First-principles data

Calculations on interstitial C in monoclinic HfO2 in P21/c (net spin 0 μB at charge +4 and 1 μB at charge +3, in a metastable form at charge +3) with r²SCAN (remark: one charge is never the lowest (negative U); the host also self-traps holes; such energies were too low in their lab check) yield a vertical transition energy for radiative hole capture, initial charge state +3 of 2.55 eV.
Calculations on an O atom (bonded to 2 In and 1 Zn at 2.00 to 2.05 Å) in amorphous oxide with a metal composition of In:Ga:Zn = 1:1:2 (defect-free, quenched sample 5) with HSE06 on r²SCAN geometries (remark: such values missed their lab check; a learned potential made the glass; the sign means little, as η is near 1) yield a C_Q(¹⁷O) of 2.80 MHz.
Calculations on an O atom (bonded to 4 In at 2.10 to 2.36 Å) in amorphous In2O3 (defect-free, quenched sample 4) with HSE06 on r²SCAN geometries (remark: such values missed their lab check; a learned potential made the glass) yield a C_Q(¹⁷O) of 2.71 MHz.
With LC-ωPBE-D3(BJ)/SMD//B3LYP-D4, we obtain for the aqueous cleavage of the Sn-O bond of Sn(CH3)(OH)2-OSn(OH)2CH3 (a cluster model of a tin-oxo resist) by oxalic acid (3 further explicit waters, etchant at 1 mol/L, a path on which the metal first binds the new group) (remark: this method missed its lab check; the change with temperature is unreliable; the metal has fewer neighbors than in many solids, so may react far more easily than its film; the metal may hold too few waters; ωB97M-V's barriers on metals are below measured ones; forms with a further bridge, which can be much lower, were left out) a lg(k/s⁻¹) per bond from Eyring theory at 80 °C and c(etchant) = 1 mol/L of 7.2.
With r²SCAN, we obtain for diffusion of interstitial F in wolfram (W) in Im-3m (at the highest saddle for diffusion in three dimensions, F next to 5 W) a QTAIM atomic charge q(F) of -0.85 e and a fluorine atomic volume V from Bader partitioning of 7.1 Å^3.
Calculations on the etch step (*Si)3Si(OH) + H2O(g) + H2O(g) → (*Si)2Si(OH)2 + *SiH + H2O(g) (H2O breaking the Si-Si back bond, with a second H2O as the proton's relay) on H-covered Si(111) with one adatom bound to each topmost Si (1.15 nm² cell) with rev-vdW-DF2//r²SCAN+rVV10 (remark: r2SCAN+rVV10 missed its lab check on barriers) yield a barrier height ΔE‡ above the adsorbed pre-reaction complex of 2.36 eV, a ΔE_TS vs. isolated reactants of 1.50 eV and a reverse barrier from the adsorbed products of 1.78 eV.
With r²SCAN+rVV10, we obtain for the reaction AlMe* → Al* + Me* (further dissociation; following AlMe3 → AlMe2* + Me* and then AlMe2* → AlMe* + Me*; the grafted Al is bonded to four Mo of the surface) on uncovered Mo(110) surface (1.12 nm² cell) a zero-point energy correction to the activation energy of -0.02 eV.
With optB86b-vdW, we obtain for a parallel bilayer of boron phosphide on MoS2 in AbA Bc stacking (sites lettered from the bottom, anions in capitals, strained to a common lattice) (remark: not checked against measurements) an energy of the valence band top measured from the vacuum level above of -5.270 eV and a conduction band edge with respect to the vacuum level above the slab of -4.435 eV.
Calculations on the aqueous equilibrium [Ge(OH)6]²⁻ + C2H4O2 ⇌ [Ge(C2H3O2)(OH)5]²⁻ + H2O (ligand, in any protonation state: acetate) with DLPNO-CCSD(T)/CBS//B3LYP-D4 plus ωB97M-V/SMD solvation with no outer waters (remark: not checked against measurements, and ωB97M-V/SMD's mean absolute error on binding constants is 8.1 log units) yield a decimal logarithm of the equilibrium constant K at 25 °C of 7.6.
With B2GP-PLYP-D3(BJ)//ωB97X-D3(BJ), we obtain for the gas-phase electron–IrCl(PF3) collision process yielding the Ir(PF3)⁺ fragment ion, a neutral Cl atom and 2 free electrons (remark: not checked against measurements) a thermochemical threshold E_th(0 K) of 11.66 eV.
With scalar-relativistic r²SCAN, we obtain for the V + I system (two neutral atoms in free space) (lowest electronic state found) a HOMO energy at 0.7 Å of -3.27 eV, a HOMO energy at 0.8 Å of -4.38 eV, a HOMO energy at 0.9 Å of -4.96 eV, a HOMO energy at 1 Å of -4.51 eV, a HOMO energy at 1.1 Å of -4.38 eV and a HOMO energy at 1.2 Å of -4.23 eV.
With harmonic transition-state theory on RPBE//rev-vdW-DF2, we obtain for cyclo[CH(SiH2)CHCHCHCH]* → cyclo[CH(SiH)CHCHCHCH]* + H* on Si-terminated IrSi(011) (b < a < c) a log10 of the forward rate constant in s⁻¹ at 200 °C of 12.4, a log10 of the forward rate constant in s⁻¹ at 300 °C of 12.6, a log10 of the forward rate constant in s⁻¹ at 400 °C of 12.8 and a base-10 logarithm of the per-site reverse rate constant in s⁻¹ at 300 °C and unit coverages of 11.8.
Calculations on the etch step (*O)3Si(OSi(CH3)3) + HF(g) → (*O)3SiF + Si(CH3)3(OH)(g) (HF replacing OSi(CH3)3) on amorphous SiO2 bearing 2.1 trimethylsiloxy groups and 2.1 OH groups per nm² (at the Si that starts bonded to O at 1.59, O at 1.61, O at 1.65 and O at 1.65 Å, whose 1.59 Å bond breaks, 1.45 nm² cell) with RPBE//r²SCAN+rVV10 (remark: not checked against measurements; one patch of a glass that a learned potential made; one site of one small amorphous model) yield a pre-reaction adsorption energy (negative = favorable) of -0.15 eV, an energy of reaction for infinitely separated reactants and products of -0.76 eV, a relative energy of the adsorbed product state (separated reactants = 0) of -0.60 eV and an E_des of the gaseous product of -0.16 eV.
Calculations on 1,3-diisopropylimidazol-2-ylidene adsorbed on amorphous Si3N4 with 4.3 NH2 and 4.3 NH per 100 Å² of surface (2.33 nm² cell) with transition-state theory on optB88-vdW//r²SCAN+rVV10 (remark: not checked against measurements; one patch of a glass that a learned potential made; the slab has a lower form) yield an Arrhenius activation energy for molecular desorption (250 °C) of 1.17 eV, a log10 of the molecular desorption rate constant in s⁻¹ at 150 °C of 3.6, a log10 of the molecular desorption rate constant in s⁻¹ at 250 °C of 6.3, a log10 of the molecular desorption rate constant in s⁻¹ at 350 °C of 8.1 and a log10 of the molecular desorption rate constant in s⁻¹ at 450 °C of 9.4.
With RPBE on rescaled r²SCAN geometries, we obtain for a free-standing 0.59 nm thick (101) film of MoSi2 in I4/mmm (6 atomic layers, both faces Si-terminated and cut 0.99 Å above the next Mo layer, with 7.4 H atoms/nm² adsorbed in an ordered layer on the top face) (remark: this method missed its lab check on elements' work functions) a mean work function φ (upper and lower surfaces) of 4.59 eV.
With HSE06-D3(BJ)//r²SCAN+rVV10, we obtain for the reaction SiH2Cl* + H* → SiH2* + HCl(g) (elimination from an adsorbed fragment; the group's Cl leaves with the other site's H) at the two atoms of one dimer (Ge-SiH2Cl and Ge-H) on 2×1-reconstructed Si(001), otherwise H-terminated (2.36 nm² cell) (remark: not checked against measurements; a lower path may exist; the path's product lies well above the lowest) a reverse barrier from the adsorbed products of 0.29 eV.
Calculations on the reaction CH3C(CH2)NH2* → CH3C(CH)NH2* + H* on Al/Ni-terminated NiAl(110) with harmonic transition-state theory on optB88-vdW//rev-vdW-DF2 (remark: the same calculation in rev-vdW-DF2 missed its lab check on barriers) yield a log10 of the forward rate constant in s⁻¹ at 200 °C of 3.4, a log10 of the forward rate constant in s⁻¹ at 300 °C of 4.7, a log10 of the forward rate constant in s⁻¹ at 400 °C of 5.7, a base-10 logarithm of the per-site reverse rate constant in s⁻¹ at 300 °C and unit coverages of 6.8 and a log10 γ at 300 °C, γ = reaction probability per gas-surface collision of -4.1.
With r²SCAN, we obtain for polar orthorhombic (Pca21) HfO2 with La on 6.25% of the cation sites and compensating vacancies on 1.56% of the O sites ((001) film at -1% biaxial strain, one quasi-random Hf30La2O63 cell) (remark: not checked against measurements) an a-axis lattice constant of 5.228 Å, a cell parameter b of 5.006 Å and a c of 5.139 Å.
With TASK, we obtain for oxygen vacancy near the interface of (1-100)-oriented GaN with SiO2 (3.5 Å into the amorphous SiO2 from interface 2, at a site bonded to 2 Si) (remark: one site in one model; a metastable level in HSE06; the same calculation in HSE06 missed its lab check) a +2/+1 trap level above the GaN valence band edge of 2.14 eV and a +1/0 trap level above the GaN valence band edge of 0.80 eV.
Calculations on LaPd2Ga2 in P4/nmm (r2SCAN structure) with r²SCAN (remark: a lower, magnetic state may exist) yield an a-axis ρ₀λ figure of merit in the constant-mean-free-path approximation of 9.88 ×10⁻¹⁶ Ω m², a ρ₀λ product along c (constant mean free path approximation) of 32.6 ×10⁻¹⁶ Ω m² and a product of bulk resistivity and electron mean free path ρ_0λ (constant λ, conductivity averaged over directions) of 12.9 ×10⁻¹⁶ Ω m².
Calculations on solid Co(C6H12N3S2)3 (C6H12N3S2 has SMILES CN(C)C(=S)N=C([S-])N(C)C) (molecular crystal, space group Pca21, 4 formula units per primitive cell) with rev-vdW-DF2 yield a Co-S bond length (avg.) of 2.243 Å, a closest intermolecular N···H contact of 2.30 Å, a closest intermolecular C···H contact of 2.45 Å and a closest intermolecular S···H contact of 2.72 Å.
With PBE0-D3(BJ)//ωB97X-D3(BJ), we obtain for gaseous SFBr (name: bromofluorosulfur) (remark: not checked against measurements) an ionization energy without geometry relaxation of 9.51 eV, an EA_vert of 0.38 eV, an adiabatic electron affinity E_ea of 1.99 eV and a VDE (anion) of 3.46 eV.
Calculations on a free-standing (100) slab of polar orthorhombic (Pca21) Hf0.5Zr0.5O2 with 6 cation layers (polar axis c, Hf and Zr in alternate planes, with 1 HF taken up on each face per 26 Å² cell) with HSE06 on r²SCAN+rVV10 geometries (remark: not checked against measurements; sensitive to the arrangement of H; the k-mesh can miss a band edge) yield an electron affinity from the bulk CBM at the positive polar surface of 3.06 eV and an electron affinity E_vac − E_C (bulk E_C, surface with negative bound polarization charge) of 3.28 eV.
With LDA, we obtain for perovskite SrTiO3 with 1 Hf for Ti in 8 formula units (stress-free, space group R3, pseudocubic axes a ≤ b ≤ c) (remark: not checked against measurements; the cell is polar, so this may be a frozen ferroelectric's response; omits the quantum motion that keeps real SrTiO3 non-polar; includes local shifts around the defects) a polarization P from ionic displacements and formal charges of 12.5 μC/cm².